r2SCAN with spin–orbit coupling run on Ag₅BiSe₄ (space group Immm, orthorhombic), electron carriers (remark: The undoped crystal's own electrons and holes change the coefficient by 10 μV/K or more up to 10¹⁹ per cm³ at 300 K, up to 10²⁰ at 600 K and up to 10²⁰ at 900 K, and the second set's often at heavier doping and lower temperature too. Those values hang on the gap, and on giving electrons and holes the same relaxation time. r2SCAN usually makes a gap too narrow. HSE06 gives these bands a gap of 0.43 eV) finished: thermopower S with 1e+18 carriers/cm³ at 600 K = -9 uV/K, thermopower S with 1e+19 carriers/cm³ at 600 K = -35 uV/K, thermopower S with 1e+20 carriers/cm³ at 600 K = -136 uV/K, thermopower S with 1e+21 carriers/cm³ at 600 K = -70 uV/K
r2SCAN with spin–orbit coupling run on marcasite RuP₂, electron carriers (remark: The undoped crystal's own electrons and holes change the coefficient by 10 μV/K or more up to 10¹⁸ per cm³ at 600 K and up to 10¹⁹ at 900 K, and the second set's often at heavier doping and lower temperature too. Those values, of which some even have their sign reversed, hang on the gap, and on giving electrons and holes the same relaxation time. r2SCAN usually makes a gap too narrow. HSE06 gives these bands a gap of 1.05 eV) finished: thermopower S with 1e+18 carriers/cm³ at 600 K = -474 uV/K, thermopower S with 1e+19 carriers/cm³ at 600 K = -420 uV/K, thermopower S with 1e+20 carriers/cm³ at 600 K = -230 uV/K, thermopower S with 1e+21 carriers/cm³ at 600 K = -83 uV/K
HSE06 with spin–orbit coupling run on pyrochlore Sc2Si2O7 (space group Fd-3m), holes finished: thermopower S with 1e+18 carriers/cm³ at 600 K = 822 uV/K, thermopower S with 1e+19 carriers/cm³ at 600 K = 624 uV/K, thermopower S with 1e+20 carriers/cm³ at 600 K = 426 uV/K, thermopower S with 1e+21 carriers/cm³ at 600 K = 228 uV/K
r2SCAN with spin–orbit coupling run on CaCrO4 (space group I41/amd), electrons finished: thermopower S with 1e+18 carriers/cm³ at 600 K = -631 uV/K, thermopower S with 1e+19 carriers/cm³ at 600 K = -433 uV/K, thermopower S with 1e+20 carriers/cm³ at 600 K = -241 uV/K, thermopower S with 1e+21 carriers/cm³ at 600 K = -88 uV/K
HSE06 with spin–orbit coupling run on elpasolite Rb₂NaAlF₆ (space group Fm3̄m, cubic), electron carriers finished: thermopower S with 1e+18 carriers/cm³ at 600 K = -491 uV/K, thermopower S with 1e+19 carriers/cm³ at 600 K = -296 uV/K, thermopower S with 1e+20 carriers/cm³ at 600 K = -122 uV/K
HSE06 with spin–orbit coupling run on Lu₆WO₁₂ (space group R3̄, rhombohedral), electron carriers (remark: The electrons are so heavy that they may hop rather than move in bands, which the calculation assumes) finished: thermopower S with 1e+18 carriers/cm³ at 600 K = -768 uV/K, thermopower S with 1e+19 carriers/cm³ at 600 K = -570 uV/K, thermopower S with 1e+20 carriers/cm³ at 600 K = -371 uV/K, thermopower S with 1e+21 carriers/cm³ at 600 K = -166 uV/K
HSE06 with spin–orbit coupling run on YCrO₄F (space group C2/m, monoclinic), electron carriers finished: thermopower S with 1e+18 carriers/cm³ at 600 K = -673 uV/K, thermopower S with 1e+19 carriers/cm³ at 600 K = -475 uV/K, thermopower S with 1e+20 carriers/cm³ at 600 K = -281 uV/K, thermopower S with 1e+21 carriers/cm³ at 600 K = -117 uV/K
r2SCAN with spin–orbit coupling run on C₈H₄K₂O₄ (space group P2₁/c, monoclinic), electron carriers (remark: The electrons are so heavy that they may hop rather than move in bands, which the calculation assumes) finished: thermopower S with 1e+18 carriers/cm³ at 600 K = -740 uV/K, thermopower S with 1e+19 carriers/cm³ at 600 K = -541 uV/K, thermopower S with 1e+20 carriers/cm³ at 600 K = -343 uV/K, thermopower S with 1e+21 carriers/cm³ at 600 K = -144 uV/K
HSE06 with spin–orbit coupling run on CaGeSe2 (space group Pm), holes finished: thermopower S with 1e+18 carriers/cm³ at 600 K = 496 uV/K, thermopower S with 1e+19 carriers/cm³ at 600 K = 308 uV/K, thermopower S with 1e+20 carriers/cm³ at 600 K = 166 uV/K, thermopower S with 1e+21 carriers/cm³ at 600 K = 67 uV/K
r2SCAN with spin–orbit coupling run on Cu₂ZnSiTe₃S (space group Cm, monoclinic), electron carriers (remark: The undoped crystal's own electrons and holes change the coefficient by 10 μV/K or more up to 10¹⁸ per cm³ at 600 K and up to 10¹⁹ at 900 K, and the second set's often at heavier doping and lower temperature too. Those values hang on the gap, and on giving electrons and holes the same relaxation time. r2SCAN usually makes a gap too narrow. HSE06 gives these bands a gap of 1.02 eV) finished: thermopower S with 1e+18 carriers/cm³ at 600 K = -412 uV/K, thermopower S with 1e+19 carriers/cm³ at 600 K = -247 uV/K, thermopower S with 1e+20 carriers/cm³ at 600 K = -111 uV/K
HSE06 with spin–orbit coupling run on GaAlSe3 (space group Cc), electrons finished: thermopower S with 1e+18 carriers/cm³ at 600 K = -527 uV/K, thermopower S with 1e+19 carriers/cm³ at 600 K = -332 uV/K, thermopower S with 1e+20 carriers/cm³ at 600 K = -159 uV/K, thermopower S with 1e+21 carriers/cm³ at 600 K = -50 uV/K
r2SCAN with spin–orbit coupling run on Ba(PF6)F (space group P-1), electrons finished: thermopower S with 1e+18 carriers/cm³ at 600 K = -523 uV/K, thermopower S with 1e+19 carriers/cm³ at 600 K = -327 uV/K, thermopower S with 1e+20 carriers/cm³ at 600 K = -147 uV/K, thermopower S with 1e+21 carriers/cm³ at 600 K = -40 uV/K
r2SCAN with spin–orbit coupling run on SrCaCr₂O₈ (space group I4̄m2, tetragonal), mobile holes (h⁺) (remark: The holes are so heavy that they may hop rather than move in bands, which the calculation assumes) finished: thermopower S with 1e+18 carriers/cm³ at 600 K = 858 uV/K, thermopower S with 1e+19 carriers/cm³ at 600 K = 660 uV/K, thermopower S with 1e+20 carriers/cm³ at 600 K = 462 uV/K, thermopower S with 1e+21 carriers/cm³ at 600 K = 268 uV/K
r2SCAN with spin–orbit coupling run on GaAlAsP (space group R3m, rhombohedral), mobile holes (h⁺) finished: thermopower S with 1e+18 carriers/cm³ at 600 K = 604 uV/K, thermopower S with 1e+19 carriers/cm³ at 600 K = 408 uV/K, thermopower S with 1e+20 carriers/cm³ at 600 K = 228 uV/K, thermopower S with 1e+21 carriers/cm³ at 600 K = 93 uV/K
r2SCAN with spin–orbit coupling run on BaBiO₂Cl (space group Cmcm, orthorhombic), electron carriers finished: thermopower S with 1e+18 carriers/cm³ at 600 K = -683 uV/K, thermopower S with 1e+19 carriers/cm³ at 600 K = -484 uV/K, thermopower S with 1e+20 carriers/cm³ at 600 K = -288 uV/K, thermopower S with 1e+21 carriers/cm³ at 600 K = -103 uV/K
r2SCAN with spin–orbit coupling run on keatite (SiO₂), mobile holes (h⁺) (remark: The holes are so heavy that they may hop rather than move in bands, which the calculation assumes) finished: thermopower S with 1e+18 carriers/cm³ at 600 K = 815 uV/K, thermopower S with 1e+19 carriers/cm³ at 600 K = 616 uV/K, thermopower S with 1e+20 carriers/cm³ at 600 K = 418 uV/K, thermopower S with 1e+21 carriers/cm³ at 600 K = 219 uV/K
HSE06 with spin–orbit coupling run on Al₂(CN₂)₃ (space group R3̄c, rhombohedral), mobile holes (h⁺) finished: thermopower S with 1e+18 carriers/cm³ at 600 K = 782 uV/K, thermopower S with 1e+19 carriers/cm³ at 600 K = 584 uV/K, thermopower S with 1e+20 carriers/cm³ at 600 K = 386 uV/K, thermopower S with 1e+21 carriers/cm³ at 600 K = 194 uV/K
HSE06 with spin–orbit coupling run on K₂AgAs (space group Cmcm, orthorhombic), electron carriers finished: thermopower S with 1e+18 carriers/cm³ at 600 K = -510 uV/K, thermopower S with 1e+19 carriers/cm³ at 600 K = -315 uV/K, thermopower S with 1e+20 carriers/cm³ at 600 K = -147 uV/K, thermopower S with 1e+21 carriers/cm³ at 600 K = -61 uV/K
r2SCAN with spin–orbit coupling run on tetragonal TlS (space group I4/mcm, tetragonal), electron carriers (remark: The undoped crystal's own electrons and holes change the coefficient by 10 μV/K or more up to 10¹⁸ per cm³ at 600 K and up to 10¹⁹ at 900 K, and the second set's often at heavier doping and lower temperature too. Those values hang on the gap, and on giving electrons and holes the same relaxation time. r2SCAN usually makes a gap too narrow. HSE06 gives these bands a gap of 1.04 eV) finished: thermopower S with 1e+18 carriers/cm³ at 600 K = -554 uV/K, thermopower S with 1e+19 carriers/cm³ at 600 K = -375 uV/K, thermopower S with 1e+20 carriers/cm³ at 600 K = -192 uV/K, thermopower S with 1e+21 carriers/cm³ at 600 K = -78 uV/K
HSE06 with spin–orbit coupling run on BiPd₂O₄ (space group P1̄, triclinic), mobile holes (h⁺) finished: thermopower S with 1e+18 carriers/cm³ at 600 K = 225 uV/K, thermopower S with 1e+19 carriers/cm³ at 600 K = 462 uV/K, thermopower S with 1e+20 carriers/cm³ at 600 K = 332 uV/K, thermopower S with 1e+21 carriers/cm³ at 600 K = 127 uV/K
r2SCAN with spin–orbit coupling run on SrPdSi (space group P2₁3, cubic), electron carriers (remark: The undoped crystal's own electrons and holes change the coefficient by 10 μV/K or more up to 10²¹ per cm³ at 300 K, up to 10²¹ at 600 K and up to 10²¹ at 900 K, and the second set's often at heavier doping and lower temperature too. Those values, of which some even have their sign reversed, hang on the overlap, and on giving electrons and holes the same relaxation time. HSE06 gives these bands no gap) finished: thermopower S with 1e+18 carriers/cm³ at 600 K = 19 uV/K, thermopower S with 1e+19 carriers/cm³ at 600 K = 19 uV/K, thermopower S with 1e+20 carriers/cm³ at 600 K = 19 uV/K, thermopower S with 1e+21 carriers/cm³ at 600 K = 18 uV/K
HSE06 with spin–orbit coupling run on SiP₂O₇ (space group P6₃/m, hexagonal), electron carriers finished: thermopower S with 1e+18 carriers/cm³ at 600 K = -499 uV/K, thermopower S with 1e+19 carriers/cm³ at 600 K = -303 uV/K, thermopower S with 1e+20 carriers/cm³ at 600 K = -127 uV/K
HSE06 with spin–orbit coupling run on SrCaMo₂O₈ (space group I4̄m2, tetragonal), mobile holes (h⁺) (remark: The holes are so heavy that they may hop rather than move in bands, which the calculation assumes) finished: thermopower S with 1e+18 carriers/cm³ at 600 K = 876 uV/K, thermopower S with 1e+19 carriers/cm³ at 600 K = 678 uV/K, thermopower S with 1e+20 carriers/cm³ at 600 K = 480 uV/K, thermopower S with 1e+21 carriers/cm³ at 600 K = 282 uV/K
HSE06 with spin–orbit coupling run on Ba₂Ge (space group Pnma, orthorhombic), electron carriers finished: thermopower S with 1e+18 carriers/cm³ at 600 K = -188 uV/K, thermopower S with 1e+19 carriers/cm³ at 600 K = -259 uV/K, thermopower S with 1e+20 carriers/cm³ at 600 K = -115 uV/K